We ran r²SCAN on KIO2F2 (Pca2_1) and found that its per-atom electron population of the occupied F(2p) states is 5.6 and its DOS-weighted average of E − E_VBM over occupied F 2p states is -3.07 eV.
When TiNbVMo (F-43m) is calculated with r²SCAN, the per-atom electron population of the occupied Ti(3d) states is 2.8, the DOS-weighted average of E − EF over occupied Ti 3d states is -1.48 eV, the per-atom electron population of the occupied Nb(4d) states is 4.4, the DOS-weighted average of E − EF over occupied Nb 4d states is -1.96 eV, the per-atom electron population of the occupied V(3d) states is 3.8 and the DOS-weighted average of E − EF over occupied V 3d states is -1.46 eV.
When SnHPO3 (Cc) is calculated with r²SCAN+rVV10, the per-atom electron population of the occupied Sn(5s) states is 1.7, the DOS-weighted average of E − E_VBM over occupied Sn 5s states is -3.55 eV, the per-atom electron population of the occupied Sn(5p) states is 1.1, the DOS-weighted average of E − E_VBM over occupied Sn 5p states is -3.51 eV, the per-atom electron population of the occupied H(1s) states is 1.1 and the DOS-weighted average of E − E_VBM over occupied H 1s states is -5.13 eV.
When SrLaGa3 (Cmcm) is calculated with r²SCAN, the per-atom electron population of the occupied La(5d) states is 1.9, the DOS-weighted average of E − EF over occupied La 5d states is -1.71 eV, the per-atom electron population of the occupied La(4f) states is 0.1, the DOS-weighted average of E − EF over occupied La 4f states is -1.33 eV, the per-atom electron population of the occupied Ga(4s) states is 1.1 and the DOS-weighted average of E − EF over occupied Ga 4s states is -6.25 eV.
We ran r²SCAN+rVV10 on RbGeCl3 (P2_1/m) and found that its per-atom electron population of the occupied Rb(4p) states is 6.0, its DOS-weighted average of E − E_VBM over occupied Rb 4p states is -9.15 eV, its per-atom electron population of the occupied Ge(4s) states is 1.8, its DOS-weighted average of E − E_VBM over occupied Ge 4s states is -5.29 eV, its per-atom electron population of the occupied Ge(4p) states is 1.8 and its per-atom electron population of the occupied Cl(3p) states is 5.5.
When Y4AuZn3 (P4/mmm) is calculated with r²SCAN, the per-atom electron population of the occupied Y(4d) states is 2.4, the DOS-weighted average of E − EF over occupied Y 4d states is -1.92 eV, the per-atom electron population of the occupied Au(5d) states is 9.6, the DOS-weighted average of E − EF over occupied Au 5d states is -5.13 eV, the per-atom electron population of the occupied Zn(3d) states is 9.9 and the DOS-weighted average of E − EF over occupied Zn 3d states is -7.20 eV.
We ran r²SCAN on Ca2Au4ZnGe3 (P-4m2) and found that its per-atom electron population of the occupied Ge(4p) states is 3.4 and its DOS-weighted average of E − EF over occupied Ge 4p states is -3.37 eV.
When BaCa2LaAu (P4/mmm) is calculated with r²SCAN, the per-atom electron population of the occupied Au(5d) states is 9.6 and the DOS-weighted average of E − EF over occupied Au 5d states is -5.29 eV.
We ran r²SCAN on Ba3In9Bi2 (Immm) and found that its per-atom electron population of the occupied Bi(6s) states is 1.8, its DOS-weighted average of E − EF over occupied Bi 6s states is -10.75 eV, its per-atom electron population of the occupied Bi(6p) states is 3.4 and its DOS-weighted average of E − EF over occupied Bi 6p states is -2.62 eV.
We ran r²SCAN+U on Cs2CaPuBr6 (Fm-3m) and found that its per-atom electron population of the occupied Cs(5p) states is 6.0, its DOS-weighted average of E − E_VBM over occupied Cs 5p states is -10.85 eV, its per-atom electron population of the occupied Pu(6d) states is 1.1, its DOS-weighted average of E − E_VBM over occupied Pu 6d states is -5.43 eV, its per-atom electron population of the occupied Pu(5f) states is 6.0 and its DOS-weighted average of E − E_VBM over occupied Pu 5f states is -0.35 eV.
We ran r²SCAN on MgAg14Ge (Amm2) and found that its per-atom electron population of the occupied Ag(4d) states is 9.9, its DOS-weighted average of E − EF over occupied Ag 4d states is -4.82 eV, its per-atom electron population of the occupied Ge(4s) states is 1.8, its DOS-weighted average of E − EF over occupied Ge 4s states is -8.30 eV, its per-atom electron population of the occupied Ge(4p) states is 3.4 and its DOS-weighted average of E − EF over occupied Ge 4p states is -3.25 eV.
When Cs3Fe2F9 (P63/mmc) is calculated with r²SCAN+U, the per-atom electron population of the occupied Cs(5p) states is 6.0, the DOS-weighted average of E − E_VBM over occupied Cs 5p states is -4.74 eV, the per-atom electron population of the occupied Fe(3d) states is 5.5, the DOS-weighted average of E − E_VBM over occupied Fe 3d states is -4.78 eV, the per-atom electron population of the occupied F(2p) states is 5.7 and the DOS-weighted average of E − E_VBM over occupied F 2p states is -1.83 eV.
We ran r²SCAN on Bi3TiNbO9 (I4mm) and found that its per-atom electron population of the occupied Nb(4d) states is 2.5, its DOS-weighted average of E − E_VBM over occupied Nb 4d states is -4.09 eV, its per-atom electron population of the occupied O(2p) states is 4.9 and its DOS-weighted average of E − E_VBM over occupied O 2p states is -2.71 eV.
When Tl2U3WO12 (P-1) is calculated with r²SCAN+U, the per-atom electron population of the occupied U(5f) states is 2.5, the DOS-weighted average of E − E_VBM over occupied U 5f states is -1.95 eV, the per-atom electron population of the occupied W(5d) states is 2.9, the DOS-weighted average of E − E_VBM over occupied W 5d states is -5.00 eV, the per-atom electron population of the occupied O(2p) states is 4.6 and the DOS-weighted average of E − E_VBM over occupied O 2p states is -2.94 eV.
When Ag5Ga3 (Pmm2) is calculated with r²SCAN, the per-atom electron population of the occupied Ag(4d) states is 9.8, the DOS-weighted average of E − EF over occupied Ag 4d states is -5.12 eV, the per-atom electron population of the occupied Ga(4s) states is 1.3, the DOS-weighted average of E − EF over occupied Ga 4s states is -6.04 eV, the per-atom electron population of the occupied Ga(4p) states is 2.2 and the DOS-weighted average of E − EF over occupied Ga 4p states is -4.14 eV.
We ran r²SCAN on La3YNi2 (C2/m) and found that its per-atom electron population of the occupied La(5d) states is 2.4, its DOS-weighted average of E − EF over occupied La 5d states is -1.41 eV, its per-atom electron population of the occupied La(4f) states is 0.2, its DOS-weighted average of E − EF over occupied La 4f states is -1.33 eV, its per-atom electron population of the occupied Y(4d) states is 1.9 and its DOS-weighted average of E − EF over occupied Y 4d states is -1.40 eV.
When K2AtBr (R-3m) is calculated with r²SCAN+rVV10, the per-atom electron population of the occupied K(3p) states is 6.0, the DOS-weighted average of E − E_VBM over occupied K 3p states is -12.71 eV, the per-atom electron population of the occupied At(6p) states is 5.7, the DOS-weighted average of E − E_VBM over occupied At 6p states is -0.67 eV, the per-atom electron population of the occupied Br(4p) states is 5.8 and the DOS-weighted average of E − E_VBM over occupied Br 4p states is -1.74 eV.
We ran r²SCAN on Sr2RhIr3Sn4 (P-4m2) and found that its per-atom electron population of the occupied Sn(5p) states is 2.8 and its DOS-weighted average of E − EF over occupied Sn 5p states is -3.42 eV.
When Rb3PS4 (Pnma) is calculated with r²SCAN+rVV10, the per-atom electron population of the occupied Rb(4p) states is 6.0, the DOS-weighted average of E − E_VBM over occupied Rb 4p states is -10.14 eV, the per-atom electron population of the occupied P(3p) states is 2.8, the per-atom electron population of the occupied S(3p) states is 4.9 and the DOS-weighted average of E − E_VBM over occupied S 3p states is -1.60 eV.
We ran r²SCAN on CsTlTcF6 (P4_2nm) and found that its per-atom electron population of the occupied Tc(4d) states is 4.5, its DOS-weighted average of E − E_VBM over occupied Tc 4d states is -3.16 eV, its per-atom electron population of the occupied F(2p) states is 5.6 and its DOS-weighted average of E − E_VBM over occupied F 2p states is -3.98 eV.
We ran r²SCAN on MgGe2Se3 (Immm) and found that its per-atom electron population of the occupied Ge(4s) states is 1.9, its DOS-weighted average of E − E_VBM over occupied Ge 4s states is -7.39 eV, its per-atom electron population of the occupied Ge(4p) states is 1.9, its per-atom electron population of the occupied Se(4p) states is 4.7 and its DOS-weighted average of E − E_VBM over occupied Se 4p states is -3.48 eV.
We ran r²SCAN+rVV10 on Y2SiTe (R-3m) and found that its per-atom electron population of the occupied Te(5p) states is 4.6 and its DOS-weighted average of E − EF over occupied Te 5p states is -3.34 eV.
We ran r²SCAN on Ni2PdGa (P4/mmm) and found that its per-atom electron population of the occupied Ni(3d) states is 8.8, its DOS-weighted average of E − EF over occupied Ni 3d states is -1.71 eV, its per-atom electron population of the occupied Pd(4d) states is 9.3, its DOS-weighted average of E − EF over occupied Pd 4d states is -3.74 eV, its per-atom electron population of the occupied Ga(4s) states is 1.3 and its DOS-weighted average of E − EF over occupied Ga 4s states is -7.09 eV.
When Pd2GaAl8 (C2/m) is calculated with r²SCAN, the per-atom electron population of the occupied Al(3p) states is 2.1 and the DOS-weighted average of E − EF over occupied Al 3p states is -4.42 eV.